When the (103) La3Rh4Ge4 surface (Immm) is calculated with r²SCAN, the surface formation energy is 1.25 J/m².